RPBE//rev-vdW-DF2 run on reaction Ru(PF3)5(g) + 15 H2O(g) → Ru(s) + 15/2 O2(g) + 5 PH3(g) + 15 HF(g) (remark: this method missed its lab check, putting depositions too far uphill) finished: electronic reaction energy ΔEr = 42.08 eV, ΔrG at 200 °C, pi = 1 bar for every gas = 32.09 eV, ΔrG at 300 °C, pi = 1 bar for every gas = 30.40 eV, ΔrG at 400 °C, pi = 1 bar for every gas = 28.71 eV
r2SCAN+rVV10//rev-vdW-DF2 run on Co(CO)4(g) + SiH2I2(g) → CoSi(s) + 4 CO(g) + 2 HI(g) (remark: this method missed its lab check, putting depositions too far uphill) finished: electronic reaction energy ΔEr = 2.66 eV, ΔrG at 200 °C, pi = 1 bar for every gas = -0.01 eV, ΔrG at 300 °C, pi = 1 bar for every gas = -0.51 eV, ΔrG at 400 °C, pi = 1 bar for every gas = -1.00 eV
rev-vdW-DF2 run on the reaction 2 Ru(dmbd)(CO)3(g) + 3 SiH3N(CH3)2(g) → Ru2Si3(s) + 3 CH3NCH2(g) + 6 C2H2(g) + 6 CO(g) + 10 H2(g), dmbd: 2,3-dimethylbutadiene (remark: this method missed its lab check, putting depositions too far uphill) finished: electronic reaction energy ΔEr = 21.98 eV, ΔrG at 200 °C, pi = 1 bar for every gas = 6.42 eV, ΔrG at 300 °C, pi = 1 bar for every gas = 3.68 eV, ΔrG at 400 °C, pi = 1 bar for every gas = 0.93 eV
r2SCAN+rVV10//rev-vdW-DF2 run on reaction 13/3 TiSi2(s) + Ti(N(CH3)2)3Cp(g) → 26/3 SiC(s) + 7/3 TiC(s) + 3 TiN(s) + 23/2 H2(g) (remark: this method missed its lab check, putting depositions too far uphill) finished: electronic reaction energy ΔEr = -10.16 eV, ΔrG at 200 °C, pi = 1 bar for every gas = -17.71 eV, ΔrG at 300 °C, pi = 1 bar for every gas = -18.75 eV, ΔrG at 400 °C, pi = 1 bar for every gas = -19.81 eV
r2SCAN+rVV10//rev-vdW-DF2 run on reaction Pt(CH2CHCH2)2(g) + H2(g) → Pt(s) + 2 CH3CHCH2(g) (remark: this method missed its lab check, putting depositions too far uphill) finished: electronic reaction energy ΔEr = -2.04 eV, ΔrG at 200 °C, pi = 1 bar for every gas = -2.17 eV, ΔrG at 300 °C, pi = 1 bar for every gas = -2.23 eV, ΔrG at 400 °C, pi = 1 bar for every gas = -2.29 eV
RPBE//rev-vdW-DF2 run on the reaction IrCl(CO)3(g) + SiHCl3(g) + 3/2 H2(g) → IrSi(s) + 3 CO(g) + 4 HCl(g) (remark: this method missed its lab check, putting depositions too far uphill) finished: electronic reaction energy ΔEr = 2.85 eV, ΔrG at 200 °C, pi = 1 bar for every gas = 0.39 eV, ΔrG at 300 °C, pi = 1 bar for every gas = -0.09 eV, ΔrG at 400 °C, pi = 1 bar for every gas = -0.56 eV
r2SCAN+rVV10//rev-vdW-DF2 run on the reaction Mo(s) + MoO2I2(g) → MoI2(s) + MoO2(s) (remark: this method missed its lab check, putting depositions too far uphill) finished: electronic reaction energy ΔEr = -3.13 eV, ΔrG at 200 °C, pi = 1 bar for every gas = -1.92 eV, ΔrG at 300 °C, pi = 1 bar for every gas = -1.68 eV, ΔrG at 400 °C, pi = 1 bar for every gas = -1.45 eV
optB88-vdW//rev-vdW-DF2 run on reaction 5 CoSi(s) + Co(acac)2(g) → 3 Co2Si(s) + 2 SiO2(s) + 13/2 C(s) + 7/2 CH4(g), acac: acetylacetonate (remark: this method missed its lab check, putting depositions too far uphill) finished: electronic reaction energy ΔEr = -11.49 eV, ΔrG at 200 °C, pi = 1 bar for every gas = -12.68 eV, ΔrG at 300 °C, pi = 1 bar for every gas = -12.88 eV, ΔrG at 400 °C, pi = 1 bar for every gas = -13.07 eV
rev-vdW-DF2 run on reaction Ru(chd)(CO)3(g) → Ru(s) + 11/2 C(s) + 3/2 CO2(g) + 2 CH4(g), chd: 1,3-cyclohexadiene (remark: this method missed its lab check, putting depositions too far uphill) finished: electronic reaction energy ΔEr = -3.62 eV, ΔrG at 200 °C, pi = 1 bar for every gas = -4.99 eV, ΔrG at 300 °C, pi = 1 bar for every gas = -5.26 eV, ΔrG at 400 °C, pi = 1 bar for every gas = -5.51 eV
optB88-vdW//rev-vdW-DF2 run on reaction Rh(Me-amd)(CO)2(g) + 5/4 O2(g) → Rh(s) + 2 HCN(g) + 3 CO(g) + CH4(g) + 3/2 H2O(g), Me-amd: N,N'-dimethylacetamidinate (remark: this method missed its lab check, putting depositions too far uphill) finished: electronic reaction energy ΔEr = -0.72 eV, ΔrG at 200 °C, pi = 1 bar for every gas = -4.77 eV, ΔrG at 300 °C, pi = 1 bar for every gas = -5.53 eV, ΔrG at 400 °C, pi = 1 bar for every gas = -6.28 eV
r2SCAN+rVV10//rev-vdW-DF2 run on the reaction NbBr5(g) + 13/2 SiH3Cl(g) → NbSi2(s) + 5/4 SiBr4(g) + 13/4 SiH2Cl2(g) + 13/2 H2(g) (remark: this method missed its lab check, putting depositions too far uphill) finished: electronic reaction energy ΔEr = -2.33 eV, ΔrG at 200 °C, pi = 1 bar for every gas = -3.98 eV, ΔrG at 300 °C, pi = 1 bar for every gas = -4.29 eV, ΔrG at 400 °C, pi = 1 bar for every gas = -4.60 eV
rev-vdW-DF2 run on reaction NiCp2(g) + SiH3CH3(g) → NiSi(s) + 11/5 CpH(g) + 7/5 H2(g) (remark: this method missed its lab check, putting depositions too far uphill) finished: electronic reaction energy ΔEr = -1.17 eV, ΔrG at 200 °C, pi = 1 bar for every gas = -2.10 eV, ΔrG at 300 °C, pi = 1 bar for every gas = -2.28 eV, ΔrG at 400 °C, pi = 1 bar for every gas = -2.45 eV